DFT results

Task: estimate the r2SCAN+D4 result for AlInSr₂ (Cm, no. 8).
Answer: density of states within about 0.4 eV of the Fermi energy 0.620 states/eV per atom

Task: estimate the r2SCAN+rVV10 result for NbS₇SeW₃ (P3m1, no. 156).
Answer: density of states within about 0.4 eV of the Fermi energy 0.202 states/eV per atom

Q: What does SOGGA give for a neutral Co vacancy in MnFeCoPd (P4mm) (32-atom cell)?
A: The density of states within about 0.4 eV of the Fermi energy is 1.228 states/eV per atom, the spin polarization near the Fermi level is 11.04 %, the total magnetization of the cell is 54.71 μ_B and the max. atomic spin moment m_s is 2.938 μ_B.

Task: estimate the DFT (PBEsol) result for RuCo4Si5 (Cmmm).
Answer: density of states within about 0.4 eV of the Fermi energy 0.622 states/eV per atom, spin polarization near the Fermi level -13.39 % and max. atomic spin moment m_s 0.453 μ_B